Computed values

crystal, system, theory, remark, thermochemical threshold energy at 0 K [eV]
gas-phase dissociative electron attachment e⁻ + GeH3Et → GeH3 + C2H5⁻, -, ωB97M-V//ωB97X-D3(BJ), not checked against measurements, 3.38
gas-phase dissociative ionization e⁻ + i-C3F7 → CF3CF⁺ + CF3 + 2 e⁻, parent molecule: heptafluoroisopropyl radical, PBE0-D3(BJ)//ωB97X-D3(BJ), not checked against measurements, 14.04
F⁻ production by DEA to gas-phase C₂F₃I with CF₂CI as the neutral fragment, parent molecule: trifluoroiodoethylene, PBE0-D3(BJ)//ωB97X-D3(BJ), not checked against measurements, 1.59
gas-phase reaction e + ScOCl → ScCl + O⁺ + 2e, -, r2SCAN-D4//ωB97X-D3(BJ), not checked against measurements; a ground state's spin is unsure, 20.93
gas-phase ion-pair formation e⁻ + Ru(CO)4(NCMe) → Ru(CO)3(NCMe)⁻ + CO⁺ + e⁻, NCMe: acetonitrile, r2SCAN-D4//ωB97X-D3(BJ), not checked against measurements, 14.14
Br⁻ production by DEA to gas-phase OsBr₄ with OsBr₃ as the neutral fragment, -, PBE0-D3(BJ)//ωB97X-D3(BJ), not checked against measurements; a ground state's spin is unsure, -0.63
gas-phase ion-pair dissociation e⁻ + NbO(NH₂) → Nb(NH₂)⁺ + O⁻ + e⁻, -, r2SCAN-D4//ωB97X-D3(BJ), not checked against measurements, 12.58
gas-phase dissociative ionization e⁻ + AlH(NEtMe) → Al(NEtMe) + H⁺ + 2 e⁻, -, PBE0-D3(BJ)//ωB97X-D3(BJ), not checked against measurements, 15.43
gas-phase dissociative electron attachment e⁻ + NEt3 → CH3CH2N(CH2CH2)CH2CH3⁻ + H, parent molecule: triethylamine, B2GP-PLYP-D3(BJ)//ωB97X-D3(BJ), not checked against measurements, 3.97
gas-phase dissociative ionization e⁻ + RuCpMe → RuMe⁺ + Cp + 2 e⁻, -, ωB97M-V//ωB97X-D3(BJ), not checked against measurements; a ground state's spin is unsure, 11.36
gas-phase dissociative ionization e⁻ + IrCp(cod) → Ir(cod)⁺ + Cp + 2 e⁻, "cod: 1,5-cyclooctadiene", B2GP-PLYP-D3(BJ)//ωB97X-D3(BJ), not checked against measurements, 11.00
the gas-phase dissociative electron attachment e⁻ + SbF2Br → SbFBr⁻ + F, -, CCSD(T)//ωB97X-D3(BJ), not checked against measurements; a ground state's spin is unsure, 3.09
the gas-phase dissociative ionization e⁻ + Fe(CO)4(CNMe) → Fe(CO)4 + CNMe⁺ + 2 e⁻, CNMe: methyl isocyanide, B2GP-PLYP-D3(BJ)//ωB97X-D3(BJ), this method's mean absolute error is over its lab check's limit; the double hybrid and the other functionals disagree; a ground state's spin is unsure; spin-contaminated, 14.85
gas-phase dissociative ionization e⁻ + TaCl4(OSiMe3) → TaCl3(OSiMe3) + Cl⁺ + 2 e⁻, -, ωB97M-V//ωB97X-D3(BJ), not checked against measurements, 16.89
gas-phase dissociative ionization e⁻ + ZrCl3(OiPr) → ZrCl3 + OiPr⁺ (rearranged) + 2 e⁻, -, PBE0-D3(BJ)//ωB97X-D3(BJ), not checked against measurements, 10.61
gas-phase reaction e + IrO₂H₂ → Ir(O)H₂ + O⁺ + 2e, -, r2SCAN-D4//ωB97X-D3(BJ), not checked against measurements, 18.91
the gas-phase dissociative electron attachment e⁻ + MgH(OMe) → MgH⁻ + OCH3, -, B2GP-PLYP-D3(BJ)//ωB97X-D3(BJ), not checked against measurements, 3.47
OH⁻ formation from NiO(OH) by gas-phase DEA with loss of neutral NiO, -, r2SCAN-D4//ωB97X-D3(BJ), not checked against measurements, 1.92
F⁻ production by DEA to gas-phase LaF₃ with LaF₂ as the neutral fragment, -, PBE0-D3(BJ)//ωB97X-D3(BJ), not checked against measurements, 3.29
gas-phase ion-pair formation e⁻ + SiH2(SMe) → SiH(SMe)⁺ + H⁻ + e⁻, -, PBE0-D3(BJ)//ωB97X-D3(BJ), not checked against measurements, 10.07
gas-phase dissociative electron attachment e⁻ + Me2CO → CH3C(O)CH2 + H⁻, parent molecule: acetone, CCSD(T)//ωB97X-D3(BJ), not checked against measurements, 3.38
gas-phase ion-pair dissociation e⁻ + W(CF₃)Cl₅ → W(CF₃)Cl₄⁺ + Cl⁻ + e⁻, -, r2SCAN-D4//ωB97X-D3(BJ), not checked against measurements, 7.07
gas-phase dissociative ionization e⁻ + MoPhCl5 → MoCl5⁺ + Ph + 2 e⁻, -, B2GP-PLYP-D3(BJ)//ωB97X-D3(BJ), not checked against measurements, 10.06
the gas-phase ion-pair formation e⁻ + SbCl2(SH) → SbCl(SH)⁺ + Cl⁻ + e⁻, -, CCSD(T)//ωB97X-D3(BJ), not checked against measurements, 7.55
Cl-loss channel forming Ge(OH)⁻ in DEA to gaseous GeCl(OH), -, ωB97M-V//ωB97X-D3(BJ), not checked against measurements, 3.77
gas-phase dissociative electron attachment e⁻ + Mg(OH)(OtBu) → Mg(OH)⁻ + OtBu, -, r2SCAN-D4//ωB97X-D3(BJ), not checked against measurements, 2.86
gas-phase CHF₂CF₂⁺ production via e⁻ + CHF₂CF₂CHF₂ → CHF₂CF₂⁺ + CHF₂ + 2e⁻, "parent molecule: 1,1,2,2,3,3-hexafluoropropane", B2GP-PLYP-D3(BJ)//ωB97X-D3(BJ), this method's mean absolute error is over its lab check's limit, 12.75
Rh(CO)₄⁻ formation through loss of neutral SiH₃ in DEA to gaseous Rh(SiH₃)(CO)₄, -, ωB97M-V//ωB97X-D3(BJ), not checked against measurements; far from the other functionals, 0.19
gas-phase dissociative electron attachment e⁻ + CuCp(CNMe) → CuCp⁻ + CNMe, CNMe: methyl isocyanide, B2GP-PLYP-D3(BJ)//ωB97X-D3(BJ), not checked against measurements; a structure keeps a stray imaginary mode, 1.58
the gas-phase dissociative ionization e⁻ + VCl3(SMe) → VCl3 + SMe⁺ + 2 e⁻, -, ωB97M-V//ωB97X-D3(BJ), not checked against measurements, 11.21
the gas-phase dissociative ionization e⁻ + Te(NH2)2 → Te(NH2) + NH2⁺ + 2 e⁻, -, r2SCAN-D4//ωB97X-D3(BJ), not checked against measurements, 13.21
gas-phase electron-impact dissociative ionization Mg(OH)₂ + e⁻ → OH⁺ + Mg(OH) + 2e⁻, -, ωB97M-V//ωB97X-D3(BJ), not checked against measurements, 17.68